First-principles data

Calculations on MgO$_3$V in #2 (temperature: 1200) with PET-OMat corrected by r2SCAN, by classical dynamics yield a mean CLTE, 300 K to 1200 K (MD, DFT-corrected potential) of 10.4 ppm/K.
Calculations on calcite-type vanadium(III) borate with PET-OMat corrected by r2SCAN, by classical dynamics yield a mean CLTE, 300 K to 1200 K (MD, DFT-corrected potential) of 9.0 ppm/K.